We ran DFT-LDA on TiC (Fm-3m) (on the lattice of ZrC) and found that its average DOS within approximately ±0.2 eV of the Fermi level is 0.186 states/eV per atom and its Fermi-surface average of vF is 5.109 10⁵ m/s.

We ran LAK on Ru6GeSi (No. 166) and found that its average DOS within approximately ±0.2 eV of the Fermi level is 1.156 states/eV per atom.